Computed values

Calculations on orthorhombic TiHf₂SiO₈ (space group Cmm2) (-2% biaxial strain parallel to (001)) with WC yield a theoretical smallest direct gap of 2.186 eV.
Calculations on hexagonal GeSSe (space group P6₃mc) with r²SCAN+rVV10 yield a bulk modulus of 39 GPa.
With MACE-MPA-0 (machine-learned potential), we obtain for TaMoSi2C4 (space group P3m1) a bulk modulus of 169 GPa.
Calculations on rhombohedral YMg₂PO₆ (space group R3) with SevenNet-l3i5 (machine-learned potential) yield a lowest optical phonon at the zone centre (negative if imaginary) of 162.5 cm⁻¹.
With BEEF-vdW, we obtain for trigonal Sn₄VS₁₀ (space group P3̄m1) (lattice parameters set to VSn₄Se₁₀ values) a theoretical band gap of 0.00 eV.
Calculations on triclinic C₈H₆I₄ (space group P1̄) (P = 3 GPa) with rVV10 (remark: without LO-TO splitting) yield a highest zone-center phonon of 3103 cm-1.
With HSE06, we obtain for tetragonal InCuSr₂O₃S (space group P4/nmm) a volume of 16.3 Å³/atom.
With PBEsol, we obtain for hexagonal Zn₃Fe₂Ge (space group P6₃/mmc) a density of 7.928 g/cm³, a mean distance to the nearest neighbour of 2.503 Å, a lattice constant a of 4.793 Å, a lattice constant c of 8.010 Å and a mean distance from the Zn site to its 12 nearest neighbours of 2.624 Å.
With N12, we obtain for Sc2Pt8P (space group P4/mmm) a density of states within about 0.4 eV of the Fermi level of 0.390 states/eV per atom.
Calculations on CaSrSTe (space group R3m) with MS1 yield a hole mass (harmonic mean over directions) of 0.474 m_e.
With r2SCAN, we obtain for orthorhombic Cu₃Sr₂O₅ (space group Cmmm) a longest distance from Cu to its first shell of neighbours of 1.964 Å.
With PBEsol, we obtain for tetragonal Pd₄MnSc₅ (space group P4/mmm) (opposite spins on successive (001) layers) a volume of 17.0 Å³/atom.
With LAK, we obtain for tetragonal Rb₂Cd₂AsBi (space group P4mm) (remark: doubtful: it includes the strain energy of another functional's geometry) a formation energy of -0.44 eV/atom.
Calculations on rhombohedral Sn₃Te₄ (space group R3̄m) (+0.75% biaxial strain parallel to (0001)) with LDA yield a density of states within about 0.2 eV of the Fermi level of 0.306 states/eV per atom, an energy relative to the unstrained cell of 0.853 meV/atom and a mean in-plane stress, positive in tension of 0.540 GPa.
Calculations on monoclinic Au₂AgK₂FrP₂ (space group C2/m) with HSE06 yield a volume of 28.9 Å³/atom.
Calculations on orthorhombic Sn₂Ba₃Ge₂ (space group Immm) with PBEsol yield a formation energy of -0.60 eV/atom.
With vdW-DF-cx, we obtain for MoNiCuAl (space group P4mm) a density of states within about 0.2 eV of the Fermi level of 0.511 states/eV per atom and a mean Fermi velocity of 4.599 10⁵ m/s.
With r2SCAN, we obtain for orthorhombic Cu₂Ni (space group Cmcm) a volume of 11.1 Å³/atom.
With PBEsol, we obtain for tetragonal AlW₃ (space group P4/mmm) (remark: doubtful) a mean Fermi velocity of 3.635 10⁵ m/s.
Calculations on FeGaO4 (space group P21/c) (on the lattice of RuGaO4) with vdW-DF-cx yield a density of states within about 0.4 eV of the Fermi level of 0.389 states/eV per atom, a spin polarisation near the Fermi level of -17.76 % and a largest spin moment on one atom of 2.164 μB.
With B3PW91, we obtain for trigonal ordered Hf₀.₅Ti₁.₅SiC₃ (space group P3m1) (+2.4% uniaxial strain parallel to [112̄0]) a theoretical band gap of 1.87 eV.
With MACE-MPA-0 (machine-learned potential), we obtain for trigonal Al₃Rh₂ (space group P3̄m1) a volume of 15.7 Å³/atom.
Calculations on rhombohedral Ta₃ZrO₆ (space group R3̄) with r2SCAN yield a hole mass (harmonic mean over directions) of 2.586 m_e.
With PBEsol, we obtain for rhombohedral Ni₃Co₃Pd (space group R3m) a magnetic moment of 1.04 μB/atom.
With MEAM (force field), we obtain for Pd2Cu13 (space group P-1) (+3% biaxial strain in the (001) plane) a volume of 12.2 Å³/atom.
With LAK, we obtain for monoclinic ordered Ge₀.₅Si₂Sn₀.₅C₂ (space group Cm) a density of states within about 0.2 eV of the Fermi level of 0.057 states/eV per atom.
With r²SCAN+rVV10, we obtain for monoclinic Pt₂SnSe₆ (space group C2/m) a mean distance from the Sn site to its 6 nearest neighbours of 2.701 Å.
With r2SCAN, we obtain for orthorhombic ordered In₀.₇₅Al₀.₂₅Sb (space group Fmm2) a volume of 33.6 Å³/atom.
Calculations on rhombohedral Fe₃Al₂Ge (space group R3̄m) with r2SCAN (remark: not the ground state; doubtful: it includes the strain energy of another functional's geometry) yield a formation energy of -0.10 eV/atom.
With HSE06, we obtain for monoclinic Nb₃Hf₂Te₄ (space group Cm) (applied [001]–[010] shear of +2.4%) a theoretical band gap of 0.00 eV.
Calculations on tetragonal IrNi₅ (space group P4/mmm) with HLE17 yield a density of states within about 0.2 eV of the Fermi level of 1.326 states/eV per atom, a spin polarisation near the Fermi level of -70.76 % and a largest spin moment on one atom of 0.750 μB.
Calculations on MnPd8 (space group I4/mmm) (-0.5% biaxial strain in the (110) plane) with r2SCAN yield a strain normal to the (110) plane of 0.678 %.